We ran RPBE//r2SCAN+rVV10 on the ligand transfer F* + SiBr4 → Br* + SiFBr3, which hands Br to a top Al atom (originally bonded to 5 F) on α-AlF₃(011̄2), 5c site (1.92 nm² surface cell) (remark: not checked against measurements) and found that its E(most strongly bound state found) − E(separated reactants) is 0.18 eV.
When the ligand transfer F* + SiHCl(CH3)2 → Cl* + SiHF(CH3)2, which hands Cl to a top Hf atom (originally bonded to 5 F and 1 O) on amorphous HfO₂ film surface carrying 6.7 fluorine atoms per nm² (1.19 nm² surface cell) is calculated with RPBE//r2SCAN+rVV10 (remark: not checked against measurements; one patch of a glass that a learned potential made; the surface is metastable, as it has a lower form), the E(most strongly bound state found) − E(separated reactants) is -0.34 eV and the reaction energy from the most stable bound state found to the separated products is 0.31 eV.